DFT results

Crystal	System	Functional	Remark	Initial-state contribution to the O 1s binding energy shift from the average over O atoms in the defect-free film [eV]	O 1s BE shift (initial state only, same atom, defective minus pristine) [eV]
amorphous InGaZnO4 (cooled at 3 K/ps)	O atom (bonded to 2 In, 1 Ga and 1 Zn; 3.92 Å from the defect) at interstitial H (charge +1; as a hydroxyl; nearest metals Ga at 2.3 Å, Zn at 2.4 Å, Zn at 2.5 Å, Ga at 2.6 Å and Zn at 3.2 Å)	DFT-r2SCAN	not checked against measurements; a learned potential made the glass; without the cell's charged background, about 0.2 eV higher per unit of positive charge; with the core hole its sign may differ	-0.15	-0.08